We ran r2SCAN+U on the potassium scandium vanadium oxide KScV3O5 (R3m, rhombohedral) and found that its computed energy gap is 0.00 eV.